{"formula": "transfer of one hydrogen atom from CH3OH* to the surface, leaving CH2OH*, on Ru(0001) initially covered with 1.3 EtCp groups/nm²", "case": "slab area 1.59 × 10⁻¹⁴ cm² per cell", "xc": "rev-vdW-DF2", "C-H distance in the transition state (breaking bond) [Å]": 1.47, "magnitude of the transition state's imaginary frequency (rigid slab) [cm-1]": 954, "net Bader charge on the adsorbate in the transition state [e]": -0.18, "zero-point correction to the forward barrier [eV]": -0.17}
{"formula": "reaction CH3C(CH)O* + O* → CH3C(C)O* + OH* on the Mo(321) surface", "xc": "rev-vdW-DF2", "C-H distance in the transition state (breaking bond) [Å]": 1.53, "H-O distance in the transition state (forming bond) [Å]": 1.25, "magnitude of the transition state's imaginary frequency (rigid slab) [cm-1]": 1447, "net Bader charge on the adsorbate in the transition state [e]": -2.26, "zero-point correction to the forward barrier [eV]": -0.16}
{"formula": "the reaction Rh(EtCp)(chd)* → Rh(cyclo[C(CHCH3)CHCHCHCH])(chd)* + H* on Rh(111)", "case": "chd: 1,3-cyclohexadiene", "xc": "rev-vdW-DF2", "C-H distance in the transition state (breaking bond) [Å]": 1.43, "magnitude of the transition state's imaginary frequency (rigid slab) [cm-1]": 814, "net Bader charge on the adsorbate in the transition state [e]": 0.16, "zero-point correction to the forward barrier [eV]": -0.14}
{"formula": "the reaction C6H6* → cyclo[CCHCHCHCHCH]* + H* on Si-terminated Mo3Si(110)", "xc": "rev-vdW-DF2", "C-H distance in the transition state (breaking bond) [Å]": 1.73, "magnitude of the transition state's imaginary frequency (rigid slab) [cm-1]": 198, "net Bader charge on the adsorbate in the transition state [e]": -0.69, "zero-point correction to the forward barrier [eV]": -0.17}
{"formula": "reaction CCHCHC* + O* → CCHCC* + OH* on the W(110) surface", "xc": "rev-vdW-DF2", "C-H distance in the transition state (breaking bond) [Å]": 1.69, "H-O distance in the transition state (forming bond) [Å]": 1.16, "magnitude of the transition state's imaginary frequency (rigid slab) [cm-1]": 1312, "net Bader charge on the adsorbate in the transition state [e]": -2.93, "zero-point correction to the forward barrier [eV]": -0.18}
{"formula": "elementary step CH3CH2CH3* + * → CH3CH2CH2* + H* on TaSi2(10-12) with Si termination", "xc": "rev-vdW-DF2", "C-H distance in the transition state (breaking bond) [Å]": 1.70, "magnitude of the transition state's imaginary frequency (rigid slab) [cm-1]": 775, "net Bader charge on the adsorbate in the transition state [e]": -0.52, "zero-point correction to the forward barrier [eV]": -0.15}
{"formula": "reaction Ir(CH2CHCH2)3* + O* → Ir(CH2CHCH2)2(CH2CCH2)* + OH* on the Ir(211) surface", "xc": "rev-vdW-DF2", "remark": "a much lower path may exist", "C-H distance in the transition state (breaking bond) [Å]": 1.30, "H-O distance in the transition state (forming bond) [Å]": 1.40, "magnitude of the transition state's imaginary frequency (rigid slab) [cm-1]": 1136, "net Bader charge on the adsorbate in the transition state [e]": -0.72, "zero-point correction to the forward barrier [eV]": -0.12}
{"formula": "reaction Ti(CH3)2Cp2* → Ti(cyclo[CCHCHCHCH])(CH3)2(Cp)* + H* on Si-terminated C49-TiSi2(021) (axes a < c < b)", "xc": "rev-vdW-DF2", "remark": "the barrier may be far too high, as the path may not begin at the reactant's lowest pose", "C-H distance in the transition state (breaking bond) [Å]": 1.63, "magnitude of the transition state's imaginary frequency (rigid slab) [cm-1]": 1016, "net Bader charge on the adsorbate in the transition state [e]": -0.68, "zero-point correction to the forward barrier [eV]": -0.22}
{"formula": "the reaction CH2C* → CHC* + H* on Co(0001)", "xc": "rev-vdW-DF2", "C-H distance in the transition state (breaking bond) [Å]": 1.37, "magnitude of the transition state's imaginary frequency (rigid slab) [cm-1]": 539, "net Bader charge on the adsorbate in the transition state [e]": -0.80, "zero-point correction to the forward barrier [eV]": -0.16}
{"formula": "the reaction CH3NH* → CH2NH* + H* on Ni(111)", "xc": "rev-vdW-DF2", "C-H distance in the transition state (breaking bond) [Å]": 1.55, "magnitude of the transition state's imaginary frequency (rigid slab) [cm-1]": 966, "net Bader charge on the adsorbate in the transition state [e]": -0.40, "zero-point correction to the forward barrier [eV]": -0.18}
{"formula": "reaction Ti(C6H6)* → Ti(cyclo[CCHCHCHCHCH])* + H* on Si-terminated TiSi(210) (axes b < c < a)", "xc": "rev-vdW-DF2", "remark": "the barrier may be too low, as DFT didn't follow the whole path", "C-H distance in the transition state (breaking bond) [Å]": 1.71, "magnitude of the transition state's imaginary frequency (rigid slab) [cm-1]": 581, "net Bader charge on the adsorbate in the transition state [e]": -0.06, "zero-point correction to the forward barrier [eV]": -0.16}
{"formula": "the reaction CH3NCH* → CH3NC* + H* on Sc/Si-terminated ScSi(010) (axes c < a < b)", "xc": "rev-vdW-DF2", "C-H distance in the transition state (breaking bond) [Å]": 1.72, "magnitude of the transition state's imaginary frequency (rigid slab) [cm-1]": 749, "net Bader charge on the adsorbate in the transition state [e]": -1.96, "zero-point correction to the forward barrier [eV]": -0.15}
{"formula": "the reaction CH3CHCH2* → CH3CHCH* + H* on Si-terminated tetragonal WSi2(112)", "xc": "rev-vdW-DF2", "C-H distance in the transition state (breaking bond) [Å]": 1.68, "magnitude of the transition state's imaginary frequency (rigid slab) [cm-1]": 756, "net Bader charge on the adsorbate in the transition state [e]": -1.63, "zero-point correction to the forward barrier [eV]": -0.17}
{"formula": "reaction Ru(chd)(CO)3* → Ru(cyclo[CH2CHCHCHCHCH])(CO)3* + H* on Al-terminated RuAl(100)", "case": "chd: 1,3-cyclohexadiene", "xc": "rev-vdW-DF2", "remark": "the barrier may be too low, as DFT didn't follow the whole path", "C-H distance in the transition state (breaking bond) [Å]": 1.65, "magnitude of the transition state's imaginary frequency (rigid slab) [cm-1]": 836, "net Bader charge on the adsorbate in the transition state [e]": -1.74, "zero-point correction to the forward barrier [eV]": -0.19}
{"formula": "reaction Co(acac)* → Co(CH3C(O)CHC(CH2)O)* + H* on Co/Si-terminated CoSi(100)", "case": "acac: acetylacetonate", "xc": "rev-vdW-DF2", "C-H distance in the transition state (breaking bond) [Å]": 1.56, "magnitude of the transition state's imaginary frequency (rigid slab) [cm-1]": 649, "net Bader charge on the adsorbate in the transition state [e]": -1.06, "zero-point correction to the forward barrier [eV]": -0.12}
{"formula": "reaction Co(tmeda)(C2H5)Cl* → Co(tmeda)(C2H4)Cl* + H* on Al/Co-terminated CoAl(110)", "case": "tmeda: tetramethylethylenediamine", "xc": "rev-vdW-DF2", "remark": "the program warned about an electronic state", "C-H distance in the transition state (breaking bond) [Å]": 1.56, "magnitude of the transition state's imaginary frequency (rigid slab) [cm-1]": 775, "net Bader charge on the adsorbate in the transition state [e]": -1.16, "zero-point correction to the forward barrier [eV]": -0.13}